Calculated properties

Task: estimate the r2SCAN result for a Zn atom (neighbours O at 1.96, 1.97 and 2.10 Å; nearest metal In at 2.96 Å; 5.23 Å from the defect) at an O vacancy holding one H (charge 0; as H on metal; the missing O was bonded to 2 In and 2 Zn; nearest metals In at 2.0 Å, Zn at 2.1 Å, Zn at 2.3 Å, In at 2.6 Å and Zn at 2.7 Å) in amorphous In-Zn oxide (In:Zn = 1:3) (remark: a learned potential made the glass; it may ionize in a larger cell; this form is never the stable one in HSE06).
Answer: site-projected s spin magnetisation (PAW sphere) 0.048 electrons, p spin population ρ_p inside the atom's PAW sphere 0.033 electrons and spin-up minus spin-down d occupation in the atom's PAW sphere 0.009 electrons

Task: estimate the HISS result for an N-decorated regular Si-Si bond near the Si4O5N2/Si(001) interface (1.0 Å deep in Si, measured from interface 1) (remark: one site in one model; shallow levels aren't counted).
Answer: stable charge state at the Si VBM 0.00 e and equilibrium charge state at E_F = E_C in Si -1 e

Q: What does r2SCAN give for aluminum on a lattice site neighboring a lattice vacancy in carbon (space group Fd-3m) (μ_tot(q = +1) = 0 μB, μ_tot(q = 0) = 1 μB) (remark: the carrier changes its orbital on the way; a real capture probably passes through an excited state; such barriers missed their lab check, and real ones can be far lower)?
A: The classical hole-capture energy barrier from the crossing of the configuration-coordinate curves, initial charge 0 is 0.47 eV and the nonradiative hole capture barrier in the Marcus approximation, charge state 0 before capture is 0.45 eV.

Q: What does rev-vdW-DF2 give for CoH(PF3)4(g) + 1/4 HCHO(g) = Co(s) + 4 PF3(g) + 1/4 CH4(g) + 1/4 H2O(g) (remark: this method missed its lab check, putting depositions too far uphill)?
A: The ΔE_elec of reaction is 1.51 eV, the Gibbs free energy of reaction at 200 °C and 1 bar partial pressure of each gas is -1.18 eV, the Gibbs free energy of reaction at 300 °C and 1 bar partial pressure of each gas is -1.70 eV and the Gibbs free energy of reaction at 400 °C and 1 bar partial pressure of each gas is -2.21 eV.

Q: What does ωB97X-D3(BJ) give for the reactant complex of the gas-phase ligand exchange Ru(Me-amd)2(CO)2 + SiH2I2 → Ru(Me-amd)I(CO)2 + SiH2IN(C(CH3)(NCH3))(CH3) (singlet; Me-amd: N,N'-dimethylacetamidinate)?
A: The separation of the silicon and nitrogen atoms between which the reaction forms a bond is 1.77 Å and the Mayer bond order of the new Si–N bond made by the reaction is 0.92.

Task: estimate the HSE06 on r²SCAN geometries result for a Ga atom (bonded to 4 O; 3.66 Å from the defect) at an O vacancy (charge 0; the missing O was bonded to 1 In, 1 Ga and 1 Zn; nearest metals In at 1.3 Å, Ga at 1.7 Å, Zn at 3.2 Å, In at 3.4 Å and Zn at 3.5 Å) in amorphous oxide with a metal composition of In:Ga:Zn = 1:2:1 (remark: such values missed their lab check; a learned potential made the glass; includes a lasting rearrangement of the glass).
Answer: nuclear quadrupole coupling constant C_Q of ⁷¹Ga 14.8 MHz

Task: estimate the one-shot HSE06 on r²SCAN+rVV10 orbitals and geometries result for a freestanding ZrO2 membrane with (112) faces and 8 cation layers, derived from the tetragonal P42/nmc polymorph (hkl in the 3.6 × 3.6 × 5.2 Å cell setting, O → 2 F substitution at a coverage of 2 per 37 Å² on each surface) (remark: not checked against measurements; the bare film is only metastable; it may have no barrier to the lower form; only metastable).
Answer: ΔE per O → 2 F exchange vs. the bare slab (HF in, H2O out, negative if favorable) -2.525 eV and shift in bulk-based ionization potential from the bare-slab value (averaged over both surfaces) 2.35 eV

Task: estimate the r2SCAN result for an extra Sn atom in amorphous ZrO2 (charge +4, mean over cells) (remark: not checked against measurements; a learned potential made the glass; a saddle is unconfirmed; a lower path may be missing).
Answer: activation barrier for moving 10 Å from the ground-state site 4.64 eV

Task: estimate the r2SCAN result for an O atom (bonded to 4 In; 3.79 Å from the defect) at an O vacancy (charge 0; the missing O was bonded to 4 In; nearest metals In at 1.9 Å, In at 2.3 Å, In at 2.5 Å, In at 2.7 Å and Zn at 3.1 Å) in amorphous In-Zn oxide (In:Zn = 5:1) (remark: such values missed their lab check; a learned potential made the glass; it may ionize in a larger cell).
Answer: oxygen-17 quadrupolar coupling C_Q -3.04 MHz and quadrupolar asymmetry 0.17

Task: estimate the harmonic transition-state theory on RPBE//rev-vdW-DF2 result for the reaction N2* → 2 N* on Ir(100).
Answer: log10(k_f/s⁻¹) at 200 °C -4.1, log10(k_f/s⁻¹) at 300 °C -1.4, log10(k_f/s⁻¹) at 400 °C 0.5, log10(k_rev/s⁻¹) at 300 °C, per site at unit coverages 5.0 and log₁₀ of the surface reaction probability per collision from the gas phase at 300 °C -14.6

Q: What does transition-state theory on ωB97M-V//r²SCAN+rVV10 with a CCSD(T) cluster correction give for the reaction Si-H* + SiCl4 → Si-SiCl3* + HCl (ligand exchange on a hydrogen-ended surface) on H:Si0.5Ge0.5(100)-2×1 (two H per dimer, one on each atom) (1.22 nm² supercell) (remark: not checked against measurements; one random arrangement of the alloy)?
A: The decadic logarithm of the rate per available site in 1/s, from the gas phase over the barrier, at 1 Torr and 100 °C is -22.5, the decadic logarithm of the rate per available site in 1/s, from the gas phase over the barrier, at 1 Torr and 200 °C is -17.3, the decadic logarithm of the rate per available site in 1/s, from the gas phase over the barrier, at 1 Torr and 300 °C is -13.8, the decadic logarithm of the rate per available site in 1/s, from the gas phase over the barrier, at 1 Torr and 400 °C is -11.4, the log10(k/s⁻¹) from the adsorbed state at 100 °C is -16.0 and the log10(k/s⁻¹) from the adsorbed state at 200 °C is -9.9.

Q: What does ωB97M-V//ωB97X-D3(BJ) give for the gas-phase protolysis MoHCp2(OH) + H2O → MoCp2(OH)2 + H2 (remark: this method missed its lab check on transition metals' reaction enthalpies)?
A: The ΔH_rxn at 298 K is 21.6 kJ/mol, the free enthalpy of reaction Δ_rG at 100 °C and 1 bar is 32.8 kJ/mol, the free enthalpy of reaction Δ_rG at 200 °C and 1 bar is 35.5 kJ/mol, the free enthalpy of reaction Δ_rG at 300 °C and 1 bar is 37.9 kJ/mol and the free enthalpy of reaction Δ_rG at 400 °C and 1 bar is 40.1 kJ/mol.

Q: What does PBEsol give for the band of the Si-O stretch of OH bonded to Si and Y (one mode per cell) at the reacting site before the step Y-O-H* + HfCl4 → Y-O-HfCl3* + HCl (earlier: YCp3 binds at O-H and loses Cp as CpH, then H2O replaces the grafted group's Cp with OH, releasing CpH (twice)) on α-cristobalite SiO2(101) with 4.9 single silanols per nm² (1.6 nm² cell) (remark: one OH had gained or lost an atom beforehand, which the equation doesn't show)?
A: The d_avg of the bonds involved in the stretching mode is 1.664 Å.

Q: What does optB88-vdW//rev-vdW-DF2 give for the reaction Ru(acac)2* → Ru(acac)* + acac* on Al-terminated RuAl(100) precovered with 7.4 Al per nm² (1.61 nm² cell, acac: acetylacetonate) (remark: the same calculation in rev-vdW-DF2 missed its lab check on clean surfaces' barriers; the clean surface was searched harder than the layer; it binds differently on the clean surface; the clean surface's cell may differ in width)?
A: The ΔE_TS relative to the clean surface (gas-phase reference for both) is -0.46 eV.

Task: estimate the HSE06 ΔSCF on r²SCAN+rVV10 geometries result for a Hf atom (bonded to 4 Cl, and to 2 S and Zn of the surface) of intact adsorbed HfCl4 on bare zinc-blende ZnS(110) (adsorption density 0.82 nm⁻²) (remark: its lab check passed, but had no case like this; its calibration, in a metal, may not carry over; less sure, as electrons probably drifted into a level that the hole pulls down; less sure for a transition metal in a compound).
Answer: Hf 4f7/2 BE (vs. E_vac of the adsorbate-free surface, one-point calibration to experiment) 22.80 eV

Q: What does r2SCAN give for Ar diffusing along the Σ11 (113)[1-10] STGB of fcc Rh (remark: this method missed its lab check)?
A: The segregation energy referenced to the solute's lowest-energy site in bulk Rh (negative values favor segregation) is -1.12 eV.

Task: estimate the rev-vdW-DF2 result for a single Si adatom on 1L h-BN (remark: not checked against measurements).
Answer: energy change on adsorbing an isolated atom on the surface (negative if bound) -0.743 eV

Q: What does DLPNO-CCSD(T)/CBS//B3LYP-D4 plus ωB97M-V/SMD solvation give for aqueous-phase scission of the silicon–oxygen bond in Si(OH)F2-OSiH3 (a molecular model for SiO2) by HF (1 further explicit water, etchant at 1 mol/L, associative path) (remark: this method missed its lab check)?
A: The Gibbs free energy barrier at 25 °C (largest rise from the reactants or any preceding minimum) is 58.9 kJ/mol and the log10 of the Eyring rate constant per bond (s⁻¹) at 25 °C and 1 M etchant is 2.5.

Q: What does r2SCAN give for Pt on Zn's site in zinc-blende ZnSe (space group F-43m) (remark: the spin is unsure)?
A: The number of unpaired electrons in the 0 charge state is 2, the number of unpaired electrons in the -1 charge state is 1, the number of unpaired electrons in the -2 charge state is 0.0, the Pt site-projected magnetic moment inside the PAW augmentation sphere, defect charge 0 is 0.93 μ_B and the Pt site-projected magnetic moment inside the PAW augmentation sphere, defect charge -1 is 0.55 μ_B.

Q: What does ωB97M-V/C-PCM//B3LYP-D4 give for the aqueous cleavage of the Ge-Ge bond of Ge(OH)2-Ge on an edge of a ten-atom cage cut from germanium and capped with H, as on a (100) face (a cluster model of germanium) by F⁻ (3 extra explicit H2O, [etchant] = 1 M, associative pathway) (remark: this method missed its lab check; ωB97M-V's barriers for Ge and SiGe are far above those from measured etch rates)?
A: The Gibbs free energy barrier at 25 °C (largest rise from the reactants or any preceding minimum) is 105.1 kJ/mol and the log10 of the Eyring rate constant per bond (s⁻¹) at 25 °C and 1 M etchant is -5.6.

Task: estimate the PBEsol ΔSCF on r²SCAN+rVV10 geometries result for a Cl atom (in Cl3Si; bonded to Si; Cl-Si 2.02 Å) of the adsorbed product of the step Si2Cl6 → SiCl3* + SiCl3* (SiCl3 = trichlorosilyl) on 0.25 ML O(hcp)/Ru(0001)-(2×2) (adsorption density 0.99 nm⁻²) (remark: not checked against measurements; the product may have lower forms).
Answer: Cl 2p3/2 binding energy shift relative to Cl bonded to Si in gas-phase Si2Cl6 (work function of the adsorbate-free surface added) -1.03 eV

Q: What does HSE06 on r²SCAN geometries give for a Zn atom (bonded to 4 O at 1.95 to 2.04 Å) in amorphous Ga-Zn oxide (Ga:Zn = 1:5) (defect-free, quenched sample 5) (remark: such values missed their lab check; a learned potential made the glass)?
A: The ⁶⁷Zn NQCC (C_Q) is -17.4 MHz.

Task: estimate the r2SCAN result for an O atom (bonded to 2 In and 1 Ga; 2.90 Å from the defect) at interstitial H (charge +1; as a hydroxyl; nearest metals Ga at 2.3 Å, In at 2.4 Å, Ga at 2.6 Å, In at 3.0 Å and In at 3.4 Å) in a-InGaO (In:Ga = 2:1) (remark: such values missed their lab check; a learned potential made the glass).
Answer: oxygen-17 quadrupolar coupling C_Q 5.68 MHz and quadrupolar asymmetry 0.79

Task: estimate the r²SCAN+rVV10 result for GaN(10-10) with one NH2 on each top Ga and one H on each top N, after adsorption of 4.1 HCl per nm² (0.99 nm² supercell).
Answer: mean Bader charge of added H bonded to 1 N 0.47 e and mean H-N bond distance for added H coordinated to 1 N 1.042 Å

Task: estimate the harmonic transition-state theory on optB88-vdW//rev-vdW-DF2 result for the reaction SiHI3* → SiHI2* + I* on Ni-terminated δ-Ni2Si(100) (axes b < a < c) precovered with 2.9 PF3 per nm² (1.05 nm² cell) (remark: the same calculation in rev-vdW-DF2 missed its lab check on clean surfaces' barriers; the layer rearranges into a higher form than its reference, and a lower one may exist; an adsorbate has partly split; an adsorbed state may be short-lived).
Answer: log10(k_f/s⁻¹) at 200 °C 9.7, log10(k_f/s⁻¹) at 300 °C 10.2 and log10(k_f/s⁻¹) at 400 °C 10.5

Q: What does r2SCAN give for an O atom (bonded to 2 In and 1 Ga; 3.90 Å from the defect) at interstitial H (charge -1; as a hydroxyl; nearest metals In at 2.6 Å, In at 2.7 Å, In at 2.8 Å, Zn at 3.2 Å and In at 3.2 Å) in amorphous oxide with a metal composition of In:Ga:Zn = 4:1:1 (remark: not checked against measurements; a learned potential made the glass; it may ionize in a larger cell; metals trap two of the electrons, and in HSE06 such forms are almost never as stable as charge +1; without the cell's charged background, about 0.2 eV higher per unit of positive charge; with the core hole its sign may differ)?
A: The O 1s XPS binding energy shift (initial-state approximation) referenced to the mean of all O sites in the defect-free film is -0.20 eV and the initial-state O 1s core-level binding energy shift relative to the same atom in the defect-free structure is -0.04 eV.

Q: What does CCSD(T)//ωB97X-D3(BJ) give for the gas-phase ion-pair formation e⁻ + TeMe(NiPr2) → TeMe⁻ + NiPr2⁺ (rearranged) + e⁻ (remark: not checked against measurements)?
A: The thermochemical reaction threshold ΔE(0 K) is 4.74 eV.

Task: estimate the ωB97M-V/SMD//B3LYP-D4 with no outer waters result for [MoO3(C6H5O3)(H2O)]⁻ dissolved in water (distorted octahedral, singlet, ligand bound by 1 carbonyl O and 1 phenolic O; ligand, in any protonation state: maltolate).
Answer: HOMO eigenvalue -8.435 eV, ε_LUMO (orbital may be diffuse) 0.421 eV, continuum-model energy of solvation -380.4 kJ/mol and dipole moment relative to the centre of mass 22.61 D

Q: What does r²SCAN+rVV10 on rescaled rev-vdW-DF2 geometries give for a single Nb-for-Pd substitution in the uppermost atomic plane of Pd(111) (remark: the same calculation in rev-vdW-DF2 missed its lab check on pure metals)?
A: The E_f(Nb_Pd) with respect to solid Nb and Pd is -2.18 eV and the solute segregation energy (zero at the corresponding site 4.5 Å deep, negative where this site is more stable) is 0.80 eV.

Q: What does r2SCAN give for Ga on In's site next to N on O's site in bixbyite In2O3 (space group Ia-3) (charge +1, on the In site with 6 O at 2.13 to 2.23 Å, atom: Ga with 1 N at 1.92 Å and 5 O at 1.96 to 2.36 Å, part of the defect)?
A: The ground-state partial charge on gallium from Bader analysis is 1.87 e.

Q: What does DD-RSH-CAM give for Mo on C's site in Si2CN4 (space group Aea2) (remark: less sure for a partly filled d or f shell)?
A: The (2+/1+) double donor level above the valence band is 2.03 eV, the (2+/1+) double donor level below the conduction band is 5.43 eV, the (1+/0) donor level above the valence band is 3.23 eV, the (1+/0) donor level below the conduction band is 4.23 eV, the (0/1−) acceptor level above the valence band is 4.36 eV and the (0/1−) acceptor level below the conduction band is 3.10 eV.

Task: estimate the rev-vdW-DF2 result for NH* + O* → OH* + N* on the aluminum-terminated (100) surface of NiAl (remark: not checked against measurements).
Answer: ΔE_rxn (species adsorbed separately) 0.17 eV